formula, method, result
"Ge impurity in strained Si(001) under Sb (ε = +1.6%, Δμ_Sb = −0.05 eV)", VASP (PBE), excess surface free energy per unit area 0.328 J/m^2; clearing chemical potential -0.957 eV; mean surface stress -0.0492 N/m; distance from a phase boundary 0.85 eV
P in Si(001) at +3% strain under Al at Δμ = −1 eV, our DFT code (r²SCAN), excess surface free energy per unit area 1.41 J/m^2; clearing chemical potential -0.350 eV; distance from a phase boundary 0.65 eV; segregation energy (E_segr) -1.35 eV
"Sn impurity in strained Ge(001) under Te (ε = +0.3%, Δμ_Te = −0.42 eV)", r2SCAN, excess surface free energy per unit area 0.573 J/m^2; distance from a phase boundary 0.48 eV; segregation energy (E_segr) -0.332 eV